Calculated properties

[rev-vdW-DF2] amorphous SiO2 surface model (OH coverage = 4.1 nm⁻²), band of the Si-O stretch of OH bonded to Si (one mode per cell) at the reacting site after the step O-H* + (O)2Hf(NEtMe)2* → (O)3Hf(NEtMe)* + HNEtMe (earlier: Hf(NEtMe)4 binds at O-H and loses NEtMe as HNEtMe, then the grafted group loses NEtMe as HNEtMe to another O-H), 1.5 nm² surface cell (remark: not checked against measurements; one small patch, and a learned potential made the glass; the product may have lower forms): absolute IR intensity A per cell (E-field perpendicular to the surface) = 11 km/mol